Calculations on rutile MoO2 [P4_2/mnm, no. 136] with PBEsol yield a DOS within ~0.2 eV of EF of 0.530 states/eV per atom, a spin polarisation near the Fermi level of 31.57 % and a largest local spin magnetic moment μ_spin of 1.659 μ_B.
Calculations on the Co2CSe(100) surface [Pmn2_1, no. 31] (8.3 Å film) with SCAN yield a DOS within ~0.2 eV of EF of 0.438 states/eV per atom.
With PBE, we obtain for the Al2NiRu(110) surface [P4/mmm, no. 123] (10.5 Å film) a DOS within ~0.2 eV of EF of 0.523 states/eV per atom.
Calculations on the IrRu(100) surface [C2/m, no. 12] (4.4 Å film) with r2SCAN yield a DOS within ~0.2 eV of EF of 1.419 states/eV per atom.
With PBEsol, we obtain for the rock-salt LaSe(001) surface (15.3 Å film) a DOS within ~0.2 eV of EF of 0.553 states/eV per atom.
Calculations on the (010) surface of C54 TiGe2 [Fddd] (10.7 Å film) with LDA yield a DOS within ~0.2 eV of EF of 0.545 states/eV per atom.
With LDA, we obtain for the TaN(11-20) surface [P-6m2, no. 187] (7.3 Å film) a DOS within ~0.2 eV of EF of 0.534 states/eV per atom.
With WC, we obtain for the (001) surface of rock-salt TiN [Fm-3m] (8.4 Å film) a DOS within ~0.2 eV of EF of 0.546 states/eV per atom.
Calculations on the (11-20) surface of NiPt [R-3m] (4.0 Å film) with revPBE yield a DOS within ~0.2 eV of EF of 1.801 states/eV per atom, a spin polarisation near the Fermi level of -77.28 % and a largest local spin magnetic moment μ_spin of 0.965 μ_B.
Calculations on GaIn2NAs2 [Imm2, no. 44] with PBE yield a DOS within ~0.2 eV of EF of 0.106 states/eV per atom.
Calculations on the AuLa(110) surface [Pm-3m, no. 221] (10.5 Å film) with PBEsol yield a DOS within ~0.2 eV of EF of 0.971 states/eV per atom.
Calculations on WGe2 [I4/mmm, no. 139] with PBEsol yield a DOS within ~0.2 eV of EF of 0.304 states/eV per atom and a mean Fermi speed of 4.589 10⁵ m/s.
Calculations on the trigonal Bi2Pt(10-10) surface [P31m, no. 157] (11.6 Å film) with PBE yield a DOS within ~0.2 eV of EF of 0.411 states/eV per atom.
Calculations on the NiCoBeGe(110) surface [F-43m, no. 216] (5.8 Å film) with PBEsol yield a DOS within ~0.2 eV of EF of 0.531 states/eV per atom and a largest local spin magnetic moment μ_spin of 0.000 μ_B.
Calculations on the TaC(11-20) surface [P6_3mc, no. 186] (3.4 Å film) with PBEsol (remark: doubtful: the average over energy may be far from the value at the Fermi level itself, and can even change the other way) yield a DOS within ~0.2 eV of EF of 0.355 states/eV per atom.
With PBEsol, we obtain for the L10 CuNi(110) surface (10.5 Å film) (remark: doubtful) a DOS within ~0.2 eV of EF of 1.374 states/eV per atom.